DFT results

Compound  Symmetry  Case  Functional  Remark  Result
AgCd2InSe4  I-42m  interstitial H  r²SCAN+rVV10 with HSE06 band edges  -  (+1/0) charge transition level above the VBM 1.18 eV; (+1/0) charge transition level below the CBM 0.01 eV
AlN  Fm-3m  interstitial Al  hybrid DFT (HSE06)  -  (+3/+2) charge transition level above the VBM 3.01 eV; (+3/+2) charge transition level below the CBM 3.05 eV; (+2/+1) charge transition level above the VBM 3.82 eV; (+2/+1) charge transition level below the CBM 2.24 eV; (+1/-1) charge transition level above the VBM 5.00 eV; (+1/-1) charge transition level below the CBM 1.06 eV
CaF2  Pnma  Gd on Ca's site  hybrid DFT (HSE06)  4f levels left out  (+1/0) charge transition level above the VBM 9.32 eV; (+1/0) charge transition level below the CBM 0.70 eV; (0/-1) charge transition level above the VBM 9.52 eV; (0/-1) charge transition level below the CBM 0.50 eV; (-1/-2) charge transition level above the VBM 9.94 eV; (-1/-2) charge transition level below the CBM 0.08 eV
Zn(NH3)CO3  Pna21  N on O's site, site 4a at 0.01 0.11 0.72  hybrid DFT (HSE06)  -  (0/-1) charge transition level above the VBM 2.89 eV; (0/-1) charge transition level below the CBM 2.91 eV
PrCsS2  No. 166  Cl_S  r²SCAN+rVV10 with HSE06 band edges  further charges may be stable; 4f levels left out  (+1/0) charge transition level above the VBM 2.96 eV; (+1/0) charge transition level below the CBM 0.04 eV
Dy2O3  Ia-3  interstitial Zn  DD-RSH-CAM  4f levels left out  (+2/0) charge transition level above the VBM 5.53 eV; (+2/0) charge transition level below the CBM 1.38 eV; (0/-1) charge transition level above the VBM 5.85 eV; (0/-1) charge transition level below the CBM 1.06 eV; (-1/-2) charge transition level above the VBM 6.22 eV; (-1/-2) charge transition level below the CBM 0.69 eV
hexagonal RbMgF3  P63/mmc  Sc on Mg's site, site 2a at 0 0 0  hybrid DFT (HSE06)  -  (+1/0) charge transition level above the VBM 7.45 eV; (+1/0) charge transition level below the CBM 1.85 eV
CsYCdSe3  Cmcm  Cd vacancy  hybrid DFT (HSE06)  further charges may be stable  (+2/0) charge transition level above the VBM 0.36 eV; (+2/0) charge transition level below the CBM 2.78 eV; (0/-2) charge transition level above the VBM 1.05 eV; (0/-2) charge transition level below the CBM 2.09 eV